Calculated properties

Formula  Symmetry  System  Theory  Remark  IP [eV]  experimental value
Ga6Te3SeS2  -  neutral Te-on-S antisite in a sheet, supercell size: 36 atoms  rev-vdW-DF2  doubtful  5.40  -
rutile MgF2  P4_2/mnm  (101) facet, 10.3 Å thick layer  HSE06@PBE  -  10.21  -
AgTaO3  R-3c  (11-20) surface, 8.2 Å film  LDA  -  6.17  -
InSb  -  (110) film, about 9 Å thick  PBEsol  -  4.63  -
1T-HfSe2  P-3m1  nanosheet, 3 layers thick  PBE  -  5.47  -
monoclinic Hf3Zr2S10  C2/m  nanosheet, 2 layers thick  r²SCAN+D3(BJ)  -  6.71  -
defect stannite ZnIn2Se4  I-42m  (101) surface, 10.2 Å film  PBEsol  -  5.72  -
rhombohedral MgScAlO4  R3m  (11-20) facet, 8.1 Å thick layer  LDA  -  6.00  -
orthorhombic SnSi3  Fmm2  (010) facet, H-terminated 9.7 Å slab  PBE  -  4.54  -
Cr2SOBr2  -  nanosheet  rev-vdW-DF2  doubtful  5.76  -
2H-SnS2  P-3m1  nanosheet, thickness 1 layer  r²SCAN+D3(BJ)  -  7.08  SnS2 (P-3m1): ionisation energy 6.44 eV (single crystal, 300 K, slight surface contamination, possible band bending, XPS)
trigonal Ga2AlAs3  P3m1  (11-20) facet, 10.2 Å thick layer  HSE06  -  5.51  -